GaNi₂Co [P4/mmm], -3% uniaxial strain along [001] by r²SCAN+rVV10 => volume 11.2 Å³/atom
AgPd₂W [P4/mmm], +1.5% biaxial strain in the (001) plane by HSE06 => volume 15.8 Å³/atom